Computed values

Task: estimate the r2SCAN+rVV10 result for the etch step (*O)2ZrF2 + HF(g) → (*O)ZrF3···*OH (HF adding across the Zr-O back bond; once the site has reacted with 1 HF; Zr in place of the reacting Si atom; the site also has a dative bond to *OH) on hydroxylated α-cristobalite SiO2(101) with 4.9 single silanols per nm² (1.63 nm² cell).
Answer: new zirconium–fluorine bond length in the product 1.98 Å and new oxygen–hydrogen bond length in the product 0.98 Å